Simulation summary

When polar orthorhombic (Pca21) ZrO2 with Lu on 6.25% of the cation sites and compensating vacancies on 1.56% of the O sites (stress-free, one quasi-random Zr30Lu2O63 cell, uniform polarization reversal with the polar and spacer layers swapping roles) is calculated with r²SCAN (remark: the same calculation in r2SCAN+rVV10 missed its lab check; real films switch at far lower fields), the theoretical intrinsic coercivity from the steepest slope of the polarization-reversal path, forward is 7.6 MV/cm and the backward intrinsic coercive field (maximum-slope estimate from the switching path) is 6.6 MV/cm.
When polar orthorhombic (Pca21) ZrO2 with Sc on 18.8% of the cation sites and compensating vacancies on 4.69% of the O sites (stress-free, one quasi-random Zr26Sc6O61 cell, uniform polarization reversal with oxygen crossing the cation planes, through Pbcm) is calculated with r²SCAN+rVV10 (remark: this method missed its lab check; a more distorted form of the stress-free polar phase is lower; real films switch at far lower fields), the theoretical intrinsic coercivity from the steepest slope of the polarization-reversal path, forward is 15.7 MV/cm and the backward intrinsic coercive field (maximum-slope estimate from the switching path) is 15.8 MV/cm.
We ran PBEsol on polar orthorhombic (Pca21) HfO2 with Ti on 6.25% of the cation sites ((111) film at +1% biaxial strain, one quasi-random Hf30Ti2O64 cell, uniform polarization reversal with oxygen crossing the cation planes, through Pbcm) (remark: the same calculation in r2SCAN+rVV10 missed its lab check; real films switch at far lower fields) and found that its theoretical intrinsic coercivity from the steepest slope of the polarization-reversal path, forward is 16.9 MV/cm and its backward intrinsic coercive field (maximum-slope estimate from the switching path) is 17.7 MV/cm.
We ran r²SCAN on polar o-HfO2 with 3.12% of the cations replaced by Ca and 1.56% of the O sites left vacant as compensation ((111) film at +1% biaxial strain, one quasi-random Hf31CaO63 cell, uniform polarization reversal through the tetragonal structure) (remark: the same calculation in r2SCAN+rVV10 missed its lab check; the tetragonal structure is no minimum here, so the path may pass by others; real films switch at far lower fields) and found that its theoretical intrinsic coercivity from the steepest slope of the polarization-reversal path, forward is 14.6 MV/cm and its backward intrinsic coercive field (maximum-slope estimate from the switching path) is 11.1 MV/cm.
When Hf0.5Zr0.5O2 (Pca2₁) doped with Ge at 6.25% of the cation sublattice ((111) film at +1% biaxial strain, one quasi-random Hf15Zr15Ge2O64 cell, uniform polarization reversal with the polar and spacer layers swapping roles) is calculated with r²SCAN (remark: the same calculation in r2SCAN+rVV10 missed its lab check; another path to the same state is lower; real films switch at far lower fields), the theoretical intrinsic coercivity from the steepest slope of the polarization-reversal path, forward is 6.1 MV/cm and the backward intrinsic coercive field (maximum-slope estimate from the switching path) is 6.6 MV/cm.
We ran LDA on polar orthorhombic (Pca21) HfO2 with Sn on 6.25% of the cation sites (stress-free, one quasi-random Hf30Sn2O64 cell, uniform polarization reversal through the tetragonal structure) (remark: the same calculation in r2SCAN+rVV10 missed its lab check; real films switch at far lower fields) and found that its theoretical intrinsic coercivity from the steepest slope of the polarization-reversal path, forward is 17.7 MV/cm and its backward intrinsic coercive field (maximum-slope estimate from the switching path) is 19.2 MV/cm.
When cation-codoped polar orthorhombic ZrO2 containing Y (6.25% of cation sites) and Ta (6.25% of cation sites) ((001) film at 0% biaxial strain, one quasi-random Zr28Y2Ta2O64 cell, uniform polarization reversal with the polar and spacer layers swapping roles) is calculated with PBEsol (remark: the same calculation in r2SCAN+rVV10 missed its lab check; real films switch at far lower fields), the theoretical intrinsic coercivity from the steepest slope of the polarization-reversal path, forward is 9.1 MV/cm and the backward intrinsic coercive field (maximum-slope estimate from the switching path) is 9.4 MV/cm.
When ZrO2 (Pca2₁) doped with Ge at 6.25% of the cation sublattice ((001) film at 0% biaxial strain, one quasi-random Zr30Ge2O64 cell, uniform polarization reversal with the polar and spacer layers swapping roles) is calculated with r²SCAN (remark: the same calculation in r2SCAN+rVV10 missed its lab check; real films switch at far lower fields), the theoretical intrinsic coercivity from the steepest slope of the polarization-reversal path, forward is 4.8 MV/cm and the backward intrinsic coercive field (maximum-slope estimate from the switching path) is 4.9 MV/cm.
We ran LDA on polar o-Hf0.5Zr0.5O2 with 6.25% of the cations replaced by Sc and 1.56% of the O sites left vacant as compensation ((111) film at -2% biaxial strain, one quasi-random Hf15Zr15Sc2O63 cell, uniform polarization reversal with oxygen crossing the cation planes, through Pbcm) (remark: the same calculation in r2SCAN+rVV10 missed its lab check; real films switch at far lower fields) and found that its theoretical intrinsic coercivity from the steepest slope of the polarization-reversal path, forward is 18.4 MV/cm and its backward intrinsic coercive field (maximum-slope estimate from the switching path) is 18.6 MV/cm.
We ran r²SCAN+rVV10 on polar orthorhombic (Pca21) Hf0.5Zr0.5O2 with Ge on 6.25% of the cation sites and uncompensated vacancies on 1.56% of the O sites (stress-free, one quasi-random Hf15Zr15Ge2O63 cell, uniform polarization reversal with oxygen crossing the cation planes, through Pbcm) (remark: this method missed its lab check; real films switch at far lower fields) and found that its theoretical intrinsic coercivity from the steepest slope of the polarization-reversal path, forward is 15.5 MV/cm and its backward intrinsic coercive field (maximum-slope estimate from the switching path) is 14.9 MV/cm.
When magnesium- and zirconium-codoped wurtzite GaN, with 16.7% and 16.7% of cation sites occupied, respectively (stress-free, one quasi-random Ga32Mg8Zr8N48 cell, uniform polarization reversal through the layered hexagonal structure) is calculated with r²SCAN+rVV10 (remark: this method missed its lab check; real films switch at far lower fields), the theoretical intrinsic coercivity from the steepest slope of the polarization-reversal path, forward is 21.9 MV/cm and the backward intrinsic coercive field (maximum-slope estimate from the switching path) is 22.6 MV/cm.
When Pca2_1 Hf0.5Zr0.5O2:(Ga,Sc) with 3.12% Ga and 3.12% Sc on the cation sublattice and 1.56% charge-compensating V_O on the O sublattice (stress-free, one quasi-random Hf15Zr15GaScO63 cell, uniform polarization reversal with oxygen crossing the cation planes, through Pbcm) is calculated with r²SCAN+rVV10 (remark: this method missed its lab check; real films switch at far lower fields), the theoretical intrinsic coercivity from the steepest slope of the polarization-reversal path, forward is 15.1 MV/cm and the backward intrinsic coercive field (maximum-slope estimate from the switching path) is 15.3 MV/cm.
When polar orthorhombic (Pca21) ZrO2 with In on 3.12% of the cation sites and Ta on 3.12% of the cation sites (stress-free, one quasi-random Zr30InTaO64 cell, uniform polarization reversal through the tetragonal structure) is calculated with r²SCAN+rVV10 (remark: this method missed its lab check; real films switch at far lower fields), the theoretical intrinsic coercivity from the steepest slope of the polarization-reversal path, forward is 10.5 MV/cm and the backward intrinsic coercive field (maximum-slope estimate from the switching path) is 11.0 MV/cm.
We ran r²SCAN+rVV10 on wurtzite ZnO with Ca on 8.33% of the cation sites (stress-free, one quasi-random Zn44Ca4O48 cell, uniform polarization reversal through the layered hexagonal structure) (remark: this method missed its lab check; real films switch at far lower fields) and found that its theoretical intrinsic coercivity from the steepest slope of the polarization-reversal path, forward is 15.2 MV/cm and its backward intrinsic coercive field (maximum-slope estimate from the switching path) is 15.3 MV/cm.
We ran r²SCAN on Lu-substituted wurtzite AlN (33.3% cation-site substitution) (stress-free, one quasi-random Al32Lu16N48 cell, uniform polarization reversal through the layered hexagonal structure) (remark: the same calculation in r2SCAN+rVV10 missed its lab check; real films switch at far lower fields) and found that its theoretical intrinsic coercivity from the steepest slope of the polarization-reversal path, forward is 20.3 MV/cm and its backward intrinsic coercive field (maximum-slope estimate from the switching path) is 20.4 MV/cm.
When polar orthorhombic (Pca21) HfO2 with Al on 6.25% of the cation sites and compensating vacancies on 1.56% of the O sites ((111) film at +1% biaxial strain, one quasi-random Hf30Al2O63 cell, uniform polarization reversal with oxygen crossing the cation planes, through Pbcm) is calculated with r²SCAN (remark: the same calculation in r2SCAN+rVV10 missed its lab check; real films switch at far lower fields), the theoretical intrinsic coercivity from the steepest slope of the polarization-reversal path, forward is 18.7 MV/cm and the backward intrinsic coercive field (maximum-slope estimate from the switching path) is 18.3 MV/cm.